At the r2SCAN, harmonic level, LaRe4Ge2 (I41/amd, no. 141) (element: Ge) shows a square root of the one-axis MSD of germanium atoms at 298 K calculated with the r²SCAN functional of 0.063 Å.

At the DFT (r2SCAN) level, PdSn2 (Fm-3m, no. 225) shows a width of the hyperbolic energy window of 0.00 eV, a C*_ab of 5, a CIELAB lightness of 86, an a* (+ red, − green) of -3, a b* color value (+ yellow, − blue) of 3 and a smallest principal value of ħω_p of 6.67 eV.